Calculated properties

In3N2P (Imm2), (100) surface, 3.7 Å film by HSE06 → ionization energy 5.87 eV
Cu2SnCl6 (R-3), nanosheet, 1-layer by r2SCAN+rVV10 → ionization energy 6.01 eV
WMoTe3Se, nanosheet by r2SCAN (remark: doubtful) → ionization energy 4.89 eV
(100) Rb2NbO3F surface (I4mm), t_film = 10.0 Å by LDA → ionization energy 3.74 eV
InAl3As3Sb (P3m1), (11-20) surface, 6.2 Å film by LDA → ionization energy 5.29 eV
(100) SrSnS2 surface (P21/m), t_film = 12.6 Å by r2SCAN → ionization energy 4.75 eV
InCuGa2O4 (P-6m2), (11-20) surface, 6.0 Å film by HSE06 (remark: doubtful: the cells may differ in a second way, such as a distortion that only some of them made, so their differences needn't come from the stated change) → ionization energy 5.12 eV
(010) BaAu2GeTe4 surface (I222), t_film = 15.9 Å by optPBE-vdW → ionization energy 5.46 eV
aragonite CaCO3 (Pnma), (001) surface, 4.0 Å film by HISS → ionization energy 7.31 eV
CdZn4SeTe4 (R3m), (11-20) surface, 4.3 Å film by r2SCAN → ionization energy 5.72 eV
(11-20) Al2PAs surface (R-3m), t_film = 3.6 Å by SCAN+rVV10 → ionization energy 4.81 eV
(110) BaScTe3 surface (C2/m), t_film = 11.0 Å by WC → ionization energy 3.94 eV
InGa4P5 (I-4m2), (100) surface, 7.8 Å film by HSE06 → ionization energy 5.71 eV
(110) chalcopyrite ZnSnN2 surface, t_film = 8.4 Å by PBEsol → ionization energy 5.47 eV
(11-20) Ca2SnTe3 surface (P-3m1), t_film = 13.4 Å by PBEsol → ionization energy 4.25 eV
IrSF, Pb_{Ir} in a sheet, 1 out of 12 by HSE06 (remark: doubtful) → ionization energy 5.91 eV